We ran GGA-PBEsol on LiHfRhSn [F-43m] (remark: doubtful) and found that its hole mass (harmonic mean over directions) is 0.634 m_e.
We ran r2SCAN+D3(BJ) on cyclododecasulfur (elemental sulfur) and found that its longest distance from S to its first shell of neighbours is 2.052 Å.
When Mo7RhNi2 [P3m1] is calculated with optB88-vdW, the density of states within about 0.2 eV of the Fermi level is 1.024 states/eV per atom.
When Mg2PbSnSe4 [P2/m, no. 10] is calculated with GGA-PBEsol, the volume is 24.0 Å³ per atom.
When RuNi3Cu4 [Cmm2, no. 35] is calculated with MACE-MPA-0 (machine-learned potential), the shear modulus (Hill average) is 66.06 GPa, the Young's modulus (Hill average) is 174.7 GPa, the Poisson's ratio (Hill average) is 0.322, the longitudinal speed of sound in a polycrystal is 5.210 km/s, the transverse speed of sound in a polycrystal is 2.670 km/s and the elastic Debye temperature is 390.0 K.
We ran LAK on ordered Cs0.5Na0.5BiTi2O6 [Amm2, no. 38] (remark: doubtful: it includes the strain energy of another functional's geometry) and found that its formation energy is -2.66 eV per atom.
We ran r2SCAN+D3(BJ) on SbGaF6 [R-3, no. 148] and found that its electron effective mass is 0.68 electron masses.
We ran rev-vdW-DF2 on HgSiS [P3m1, no. 156] and found that its median energy of the optical transitions is 2.289 eV.